| Formula | Case | Method | Remark | Result |
|---|---|---|---|---|
| decomposition of surface-bound Si2H6 to surface-bound SiH3SiH2 and H on Mo(321) with 6.3 coadsorbed I atoms per nm² | 1.11 nm² cell | harmonic transition-state theory on rev-vdW-DF2 | this method missed its lab check on clean surfaces' barriers; the layer rearranges into a higher form than its reference, and a lower one may exist; an adsorbate has partly split; an adsorbed state may be short-lived; it may split as it lands; the saddle is mainly another motion than the bond's breaking | log10 of the forward rate constant in s⁻¹ (200 °C) 12.1; log10 of the forward rate constant in s⁻¹ (300 °C) 12.3; log10 of the forward rate constant in s⁻¹ (400 °C) 12.4 |
| an extra Zn atom in amorphous TaB2 | relaxed from the largest voids, mean over sites | DFT (r2SCAN) | not checked against measurements; a learned potential made the glass | solution energy (against bulk Zn) 1.31 eV |